DFT results

wurtzite aluminum arsenide
functional: GFN1-xTB (tight binding)
B0: 67 GPa
measured: AlAs (zincblende, F-43m): bulk modulus = 74 GPa